1. U2RuGa8 (No. 123): r²SCAN avg. Bader vol. (U) 21.0 Å3, avg. Bader vol. (Ru) 19.4 Å3, avg. Bader vol. (Ga) 17.9 Å3
2. Sr2InSn2 (P4/mnc): r²SCAN avg. Bader vol. (Sr) 21.7 Å3, avg. Bader vol. (In) 36.5 Å3, avg. Bader vol. (Sn) 40.7 Å3